Simulation summary

ωB97M(2)//PBE0-D3(BJ) predicts that the gas-phase reaction PtF2 → PtF + F (remark: not checked against measurements; spin-orbit coupling is treated only roughly) has a bond dissociation enthalpy, ΔH_298 of 423.5 kJ/mol.
ωB97M-V//PBE0-D3(BJ) predicts that the gas-phase reaction Zr(allyl)Cl3 → ZrCl3 + allyl (remark: not checked against measurements) has a bond dissociation enthalpy, ΔH_298 of 263.7 kJ/mol, a ΔG_r at 298 K and 1 bar of 213 kJ/mol, a ΔG_r at 500 K and 1 bar of 179 kJ/mol and a ΔG_r at 700 K and 1 bar of 144 kJ/mol.
ωB97M-V//PBE0-D3(BJ) predicts that the gas-phase reaction CrCl3 → CrCl2 + Cl has a bond dissociation enthalpy, ΔH_298 of 275.2 kJ/mol, a ΔG_r at 298 K and 1 bar of 236 kJ/mol, a ΔG_r at 500 K and 1 bar of 209 kJ/mol and a ΔG_r at 700 K and 1 bar of 181 kJ/mol.
PBE0-D3(BJ) predicts that the gas-phase reaction Ir(OAc)3 → Ir(OAc)2 + OAc (remark: not checked against measurements) has a bond dissociation enthalpy, ΔH_298 of 309.5 kJ/mol and an entropy of reaction, ΔS_rxn (T = 298 K, P = 1 bar) of 201 J/(mol K).